Computed values

formula; case; theory; remark; ΔE relative to the polar Pca2_1 film [meV per formula unit]
Ti-doped monoclinic Hf0.5Zr0.5O2 (P21/c) with 12.5% of cation sites substituted; epitaxial constraint: polar phase (111), biaxial strain -2%, orientation of lowest energy for this phase, 1 SQS, Hf14Zr14Ti4O64; r2SCAN+rVV10; "not checked against measurements; the monoclinic phase is strongly distorted"; -4.7
HfO2:La (Pca2₁, 6.25% cation-site substitution, 1.56% of O sites vacant for charge balance); epitaxial constraint: polar phase (111), biaxial strain -2%, orientation of lowest energy for this phase, 1 SQS, Hf30La2O63; DFT-r2SCAN; not checked against measurements; -0.7
polar orthorhombic (Pca21) ZrO2 with La on 6.25% of the cation sites and Ta on 6.25% of the cation sites; clamped to the polar phase's (001) plane at +2% biaxial strain, in its own lowest orientation, one quasi-random Zr28La2Ta2O64 cell; DFT-r2SCAN; not checked against measurements; -9.7
monoclinic (P21/c) ZrO2 with Ba on 6.25% of the cation sites and compensating vacancies on 3.12% of the O sites; clamped to the polar phase's (001) plane at -2% biaxial strain, in its own lowest orientation, one quasi-random Zr30Ba2O62 cell; DFT-r2SCAN; not checked against measurements; -17.0
tetragonal (P42/nmc) HfO2:Y with Y at a cation-site fraction of 6.25% and compensating V_O at an O-site fraction of 1.56%; epitaxial constraint: polar phase (001), biaxial strain 0%, orientation of lowest energy for this phase, 1 SQS, Hf30Y2O63; DFT (LDA); "the same calculation in r2SCAN+rVV10 missed its lab check; the tetragonal cell is distorted, and is tetragonal only on average"; 39.1
HfO2:Gd (Pca2₁, 6.25% cation-site substitution, 1.56% of O sites vacant for charge balance); epitaxial constraint: polar phase (111), biaxial strain -1%, orientation of lowest energy for this phase, 1 SQS, Hf30Gd2O63; r2SCAN+rVV10; not checked against measurements; 0.0
Lu-doped m-HfO2 (P21/c), 6.25 cat% Lu, with 1.56% compensating O vacancies; epitaxial constraint: polar phase (001), biaxial strain 0%, orientation of lowest energy for this phase, 1 SQS, Hf30Lu2O63; r2SCAN+rVV10; not checked against measurements; -32.5
tetragonal (P42/nmc) Hf0.5Zr0.5O2:Sc with Sc at a cation-site fraction of 12.5% and compensating V_O at an O-site fraction of 3.12%; epitaxial constraint: polar phase (111), biaxial strain 0%, orientation of lowest energy for this phase, 1 SQS, Hf14Zr14Sc4O62; HSE06 on r2SCAN+rVV10 geometries; the same calculation in r2SCAN+rVV10 missed its lab check; 10.0
polar orthorhombic (Pca21) ZrO2 with Ti on 12.5% of the cation sites; clamped to the polar phase's (111) plane at 0% biaxial strain, in its own lowest orientation, one quasi-random Zr28Ti4O64 cell; DFT-PBEsol; not checked against measurements; 0.0
monoclinic (P21/c) ZrO2 with Nd on 6.25% of the cation sites and compensating vacancies on 1.56% of the O sites; clamped to the polar phase's (001) plane at +2% biaxial strain, in its own lowest orientation, one quasi-random Zr30Nd2O63 cell; DFT-PBEsol; not checked against measurements; -58.3
Hf0.5Zr0.5O2 + 6.25 at.% Sn (cation basis), orthorhombic Pbca, antipolar; epitaxial constraint: polar phase (111), biaxial strain -2%, orientation of lowest energy for this phase, 1 SQS, Hf15Zr15Sn2O64; HSE06 on r2SCAN+rVV10 geometries; not checked against measurements; -19.1
polar orthorhombic (Pca21) Hf0.5Zr0.5O2 with Y on 12.5% of the cation sites and compensating vacancies on 3.12% of the O sites; clamped to the polar phase's (111) plane at -2% biaxial strain, in its own lowest orientation, one quasi-random Hf14Zr14Y4O62 cell; DFT (LDA); not checked against measurements; -0.4
tetragonal P42/nmc ZrO2; epitaxially strained to the (101) plane of the polar phase at -3% biaxial strain, in its own lowest-energy orientation; DFT-PBEsol; the same calculation in r2SCAN+rVV10 missed its lab check; 17.3
monoclinic ZrO2 (P21/c) missing 1.56% of its O atoms, with the resulting vacancies uncompensated; lattice-matched to the (001) plane of the polar phase at +2% biaxial strain, in its own lowest-energy orientation, Zr32O63 supercell; r2SCAN+rVV10; not checked against measurements; -57.9
orthorhombic antipolar Hf0.5Zr0.5O2 (space group No. 61, Pbca) containing gadolinium on 12.5% of its cation sites and charge-balancing oxygen vacancies on 3.12% of its O sites; epitaxial constraint: polar phase (001), biaxial strain -2%, orientation of lowest energy for this phase, 1 SQS, Hf14Zr14Gd4O62; DFT-r2SCAN; not checked against measurements; -29.0
ZrO2:Gd (Pca2₁, 12.5% cation-site substitution, 3.12% of O sites vacant for charge balance); epitaxial constraint: polar phase (001), biaxial strain +2%, orientation of lowest energy for this phase, 1 SQS, Zr28Gd4O62; DFT (LDA); "not checked against measurements; a more distorted form of the stress-free polar phase is lower"; -15.9
HfO2:Gd (Pca2₁, 12.5% cation-site substitution, 3.12% of O sites vacant for charge balance); epitaxial constraint: polar phase (001), biaxial strain -2%, orientation of lowest energy for this phase, 1 SQS, Hf28Gd4O62; HSE06 on r2SCAN+rVV10 geometries; not checked against measurements; -31.9
P21/c monoclinic phase of HfO2 with Al dopants on 6.25% of cation sites and Nb co-dopants on 6.25%; epitaxial constraint: polar phase (001), biaxial strain -2%, orientation of lowest energy for this phase, 1 SQS, Hf28Al2Nb2O64; DFT-PBEsol; not checked against measurements; -53.8
La-doped m-ZrO2 (P21/c), 12.5 cat% La, with 3.12% compensating O vacancies; epitaxial constraint: polar phase (001), biaxial strain 0%, orientation of lowest energy for this phase, 1 SQS, Zr28La4O62; HSE06 on r2SCAN+rVV10 geometries; "not checked against measurements; the polar phase is strongly distorted"; -13.8
tetragonal (P42/nmc) HfO2:Y with Y at a cation-site fraction of 12.5% and compensating V_O at an O-site fraction of 3.12%; epitaxial constraint: polar phase (111), biaxial strain 0%, orientation of lowest energy for this phase, 1 SQS, Hf28Y4O62; DFT (LDA); "the same calculation in r2SCAN+rVV10 missed its lab check; the tetragonal cell is distorted, and is tetragonal only on average"; -18.5
tetragonal ZrO2:Ce (P42/nmc, Ce at 6.25% of cations); epitaxial constraint: polar phase (001), biaxial strain +2%, orientation of lowest energy for this phase, 1 SQS, Zr30Ce2O64; DFT-r2SCAN; "the same calculation in r2SCAN+rVV10 missed its lab check; the tetragonal cell is distorted, and is tetragonal only on average"; -22.5
tetragonal HfO2:Sn (P42/nmc, Sn at 6.25% of cations); epitaxial constraint: polar phase (001), biaxial strain -2%, orientation of lowest energy for this phase, 1 SQS, Hf30Sn2O64; DFT (LDA); "the same calculation in r2SCAN+rVV10 missed its lab check; the tetragonal cell is distorted, and is tetragonal only on average"; 57.4